We ran r²SCAN+rVV10 on the neutral V_Te defect in FePTe (P21/c) (supercell size: 36 atoms) and found that its total spin moment m_s of the cell is 2 Bohr magnetons and its maximum local spin moment is 1.105 Bohr magnetons. We ran DFT (PBEsol) on N substituting for O (site 1 of 3) in AlHfNbO6 (P42nm) (4.17% N) and found that its total spin moment m_s of the cell is 1 Bohr magnetons and its maximum local spin moment is 0.609 Bohr magnetons. We ran r²SCAN+rVV10 on a neutral N interstitial in Th3N4 (R-3m) (28-atom cell) and found that its total spin moment m_s of the cell is 1 Bohr magnetons and its maximum local spin moment is 0.186 Bohr magnetons. When the W_Si defect in wurtzite-stannite MgCu2SiSe4 (doped with 25% tungsten) is calculated with DFT (PBEsol), the total spin moment m_s of the cell is 2 Bohr magnetons and the maximum local spin moment is 1.107 Bohr magnetons. When the Ru_Bi defect in Bi2O2Se (I4/mmm) (doped with 6.25% ruthenium) is calculated with DFT (PBEsol), the total spin moment m_s of the cell is 3 Bohr magnetons and the maximum local spin moment is 1.935 Bohr magnetons. When Cu substituting for Zn (site 1 of 2) in Zn2GeO4 (R-3) (1 in 12) is calculated with r2SCAN meta-GGA, the total spin moment m_s of the cell is 1 Bohr magnetons and the maximum local spin moment is 0.702 Bohr magnetons. We ran HISS on the neutral V_O defect (site 5 of 5) in Sr3CaFe4O12 (Amm2) (supercell size: 40 atoms) and found that its total spin moment m_s of the cell is 34 Bohr magnetons and its maximum local spin moment is 3.897 Bohr magnetons. When a neutral F vacancy (site 3 of 3) in KFeAgF6 (C2) (27-atom cell) is calculated with TASK (remark: doubtful: the cells may be in different spin or electronic states, so their differences needn't come from the stated change), the total spin moment m_s of the cell is 15 Bohr magnetons. We ran DFT-LDA on the Ga_Ge defect in Ge2SiN4 (I41/amd) (site fraction 1/8) (remark: doubtful) and found that its total spin moment m_s of the cell is 0.000 Bohr magnetons and its maximum local spin moment is 0.000 Bohr magnetons. We ran DFT (PBEsol) on the Pb_Ag defect (8-fold site) in Rb2Ag4S3 (C2/m) (doped with 12.5% lead) (remark: doubtful) and found that its total spin moment m_s of the cell is 0.183 Bohr magnetons and its maximum local spin moment is 0.026 Bohr magnetons. We ran r²SCAN+rVV10 on a neutral Al-on-Zn antisite in ZnCrAlS4 (Imma) (28-atom cell) (remark: doubtful: the moment doesn't fit the electron count, so bands are partly filled on this k-mesh) and found that its total spin moment m_s of the cell is 12.89 Bohr magnetons and its maximum local spin moment is 3.036 Bohr magnetons. When Se substituting for Br (site 1 of 2) in Na2CaGeBr6 (R3) (1 in 18) is calculated with DFT (PBEsol), the total spin moment m_s of the cell is 1 Bohr magnetons and the maximum local spin moment is 0.209 Bohr magnetons.